DFT (r2SCAN) gives ScFeRh2 in Fm-3m a largest atomic moment of 3.53 μB, a magnetisation of 0.90 T, a size of the spin polarisation at Fermi level of 57 % and a lead of parallel spins over the best other order of 123 meV per magnetic atom. DFT (r2SCAN) predicts that Fe₃NiO₁₂Sr₄ in Im-3m has a largest atomic moment of 2.91 μB, a magnetisation of 0.63 T, a size of the spin polarisation at Fermi level of 98 % and a lead of parallel spins over the best other order of 89.8 meV per magnetic atom. r2SCAN+U predicts that Ca₈CuFe₈La₈O₄₈Ta₇ in P1 has a largest atomic moment of 3.93 μB, a magnetisation of 0.09 T and a lead of parallel spins over the best other order of -33 meV per magnetic atom. DFT (r2SCAN) gives AlCoFeGe in F-43m a largest atomic moment of 1.24 μB, a magnetisation of 0.00 T, a size of the spin polarisation at Fermi level of 0.00 % and a lead of parallel spins over the best other order of -87 meV per magnetic atom.